{"compound": "InMe3 adsorbed on fluorinated MgO(111), with 13.1 bridging F per nm²", "system": "undissociated, 1.09 molecules/nm²", "method": "rev-vdW-DF2//r2SCAN+rVV10", "remark": "not checked against measurements", "E_ad (negative values indicate attraction to the surface) [eV]": -0.35}
{"compound": "W(CO)6 adsorbed on α-cristobalite SiO2(101) with 4.9 Si-CH3 per nm²", "system": "coverage 0.61 per nm², intact", "method": "HSE06-D3//r2SCAN+rVV10", "remark": "not checked against measurements", "E_ad (negative values indicate attraction to the surface) [eV]": -0.44}
{"compound": "CO on hexagonal La2O3(0001) after fluorination, bearing 15.0 F per square nanometre", "system": "undissociated, 0.83 molecules/nm²", "method": "ωB97M-V//r2SCAN+rVV10", "remark": "not checked against measurements; one of several forms of this termination; the surface is metastable, as it has a lower form", "E_ad (negative values indicate attraction to the surface) [eV]": -0.34}
{"compound": "NO on the chlorinated (-111) surface of monoclinic HfO2, carrying 2.3 terminal and 6.9 bridging Cl per nm²", "system": "undissociated, 0.76 molecules/nm²", "method": "RPBE-D3//r2SCAN+rVV10", "remark": "not checked against measurements", "E_ad (negative values indicate attraction to the surface) [eV]": -0.16}